First-principles data

When the neutral hydrogen interstitial in Cu2Al3 (space group P-3m1, no. 164) (30-atom simulation cell, Al-rich chemical potentials) is calculated with DFT (PBEsol) (remark: doubtful: it includes the strain energy of another functional's geometry), the energy of formation is 0.65 eV.

When the neutral arsenic vacancy in ordered In0.5Ga0.5P0.5As0.5 (space group Pmm2, no. 25) (32-atom cell, μi = μi(pure element)) is calculated with r2SCAN meta-GGA, the energy of formation is 2.89 eV.

We ran DFT (PBE) on a neutral vanadium-on-silicon antisite defect (next to 4 Sc, 2 Si and 3 V) in ScVSi2 (space group Pmn21, no. 31) (32-atom cell, μi = μi(pure element)) and found that its energy of formation is 1.97 eV.

When a neutral magnesium-on-gallium antisite defect (4-fold site) in ordered MgGa1.5Al0.5O4 (space group Cm, no. 8) (28-atom cell, μi = μi(pure element)) is calculated with DFT (PBE), the energy of formation is 0.19 eV.

We ran DFT (PBEsol) on a neutral silicon-on-niobium antisite defect in Be2YNbSi2 (space group P-3m1, no. 164) (+2% biaxial strain in the (0001) plane of the ordered structure, 24-atom supercell, referenced to the pure elements) and found that its energy of formation is 3.16 eV.

When the neutral sulfur vacancy in paraelectric SbSI (24-atom cell, μi = μi(pure element)) is calculated with r2SCAN+D3(BJ), the energy of formation is 1.58 eV.

We ran rev-vdW-DF2 on the neutral iron vacancy in FeSe (space group P4/nmm, no. 129) (-1.5% biaxial (001) strain, 32-atom supercell, Se-rich conditions) (remark: doubtful: the cells may be in different spin or electronic states, so their differences needn't come from the stated change) and found that its energy of formation is -0.04 eV.

We ran PET-OMAD-S (machine-learned potential) on a neutral silicon-on-germanium antisite defect (next to 4 Ge) in SnSi2Ge3 (space group P3m1, no. 156) (24-atom cell, μi = μi(pure element)) and found that its energy of formation is 0.07 eV.

When the neutral boron vacancy in wurtzite BP (36-atom simulation cell, P-rich chemical potentials) is calculated with SevenNet-l3i5 (machine-learned potential), the energy of formation is 1.65 eV.

We ran MS2 on the neutral copper interstitial in ordered Si0.5Ge0.5 (space group P3m1, no. 156) (32-atom simulation cell, Ge-rich chemical potentials) (remark: doubtful: it includes the strain energy of another functional's geometry) and found that its energy of formation is 1.85 eV.

We ran DFT (PBE) on the neutral tantalum vacancy in LiNbO3-type LiTaO3 (40-atom cell, μi = μi(pure element)) and found that its energy of formation is 17.78 eV.

When a neutral Cd vacancy (11-fold site) in Au5Cd8 (space group I-43m) (26-atom cell, Cd-rich) is calculated with r2SCAN meta-GGA (remark: doubtful), the energy of formation is 0.29 eV.

We ran r2SCAN+D3(BJ)-ATM on the neutral aluminum vacancy (site 2 of 2) in Al2S3 (space group Cc, no. 9) (30-atom simulation cell, S-rich chemical potentials) (remark: doubtful: it includes the strain energy of another functional's geometry) and found that its energy of formation is 2.46 eV.

We ran PET-MAD-S 1.6 (machine-learned potential) on the neutral tellurium vacancy (next to 3 Mo) in ordered W0.5Mo0.5Te2 (space group P-6m2, no. 187) (24-atom cell, μi = μi(pure element)) (remark: doubtful: it includes the strain energy of another functional's geometry) and found that its energy of formation is 2.57 eV.

We ran DFT (PBE) on a neutral tantalum-on-ruthenium antisite defect (next to 2 Nb and 6 Ti) in ordered Ti2Ta0.5Nb0.5Ru3 (space group I4mm, no. 107) (24-atom cell, μi = μi(pure element)) and found that its energy of formation is 0.76 eV.

When the neutral fluorine interstitial in wurtzite SiC (48-atom simulation cell, Si-rich chemical potentials) is calculated with DFT-LDA (remark: doubtful: it includes the strain energy of another functional's geometry), the energy of formation is 1.41 eV.

When a neutral zirconium-on-tin antisite defect (site 2 of 3) in Hf2ZrSn3N8 (space group P1, no. 1) (28-atom cell, μi = μi(pure element)) is calculated with DFT (PBEsol), the energy of formation is -3.85 eV.

When the neutral indium vacancy in ScPtIn (space group P31m, no. 157) (27-atom cell, μi = μi(pure element)) is calculated with MACE-MPA-0 (machine-learned potential), the energy of formation is 1.81 eV.

We ran DFT (PBEsol) on the neutral tin vacancy (site 1 of 2) in ordered Sn0.2Si0.3Ge0.5 (space group Cm, no. 8) (30-atom cell, μi = μi(pure element)) and found that its energy of formation is 0.97 eV.

We ran DFT-LDA on a neutral Hf vacancy (site 2 of 2) in Hf3TiC4 (space group R-3m) (32-atom cell, from the pure elements) and found that its energy of formation is 10.13 eV.

We ran r2SCAN meta-GGA on the neutral zinc vacancy (site 4 of 4) in ordered ZnTe0.25Se0.75 (space group R3m, no. 160) (32-atom cell, μi = μi(pure element)) (remark: doubtful: it includes the strain energy of another functional's geometry) and found that its energy of formation is 2.78 eV.

When a neutral Ag interstitial in BaAg2O2 (space group I41/amd) (30-atom cell, from the pure elements) is calculated with PET-OMAD-S+D3(BJ) (machine-learned potential), the energy of formation is 1.63 eV.

We ran DFT (PBEsol) on a neutral aluminum-on-carbon antisite defect in TiNbAlC (space group P-6m2, no. 187) (32-atom supercell at +0.5% equibiaxial strain parallel to (0001), pure elements as reservoirs) and found that its energy of formation is 6.02 eV.

When the neutral tellurium vacancy (site 3 of 4) in WTiMo2Te8 (space group Cm, no. 8) (24-atom cell, μi = μi(pure element)) is calculated with rVV10, the energy of formation is 2.85 eV.

We ran SevenNet-l3i5 (machine-learned potential) on the neutral silver vacancy (10-fold site) in Na3Ag3O2I2 (space group P-4m2, no. 115) (30-atom cell, μi = μi(pure element)) and found that its energy of formation is -0.06 eV.

We ran DFT-LDA on a neutral gallium-on-tellurium antisite defect (site 2 of 2) in ordered GaTe0.5Se0.5 (space group P3m1, no. 156) (32-atom cell, μi = μi(pure element)) (remark: doubtful: it includes the strain energy of another functional's geometry) and found that its energy of formation is 2.23 eV.

When the neutral aluminum vacancy (site 3 of 3) in InGa2Al3N6 (space group Cm, no. 8) (36-atom cell, μi = μi(pure element)) is calculated with DFT-LDA (remark: doubtful: it includes the strain energy of another functional's geometry), the energy of formation is 9.71 eV.

We ran DFT (PBEsol) on a neutral cobalt-on-iridium antisite defect in IrCo2 (space group P-3m1, no. 164) (27-atom simulation cell, Ir-rich chemical potentials) (remark: not the ground state) and found that its energy of formation is -0.32 eV.

We ran r2SCAN+rVV10 on a neutral selenium-on-tin antisite defect in TiSnS3Se (space group P3m1, no. 156) (24-atom cell, μi = μi(pure element)) (remark: doubtful: it includes the strain energy of another functional's geometry) and found that its energy of formation is 2.00 eV.

When the neutral hydrogen interstitial in Ni2B (space group I4/mcm, no. 140) (24-atom simulation cell, B-rich chemical potentials) is calculated with DFT (PBE), the energy of formation is 0.44 eV.

We ran r2SCAN meta-GGA on a neutral S-on-Se antisite in Janus PtSSe (space group P3m1) (27-atom cell, from the pure elements) (remark: doubtful: it includes the strain energy of another functional's geometry) and found that its energy of formation is -0.07 eV.

When a neutral aluminum-on-antimony antisite defect in Al3PAsSb (space group Cm, no. 8) (54-atom cell, μi = μi(pure element)) is calculated with r2SCAN+D3(BJ) (remark: doubtful: it includes the strain energy of another functional's geometry), the energy of formation is 2.80 eV.